At the SG4 level, La4Cs4Se3STe4 [R3m] shows a computed VBM–CBM gap of 1.6 eV.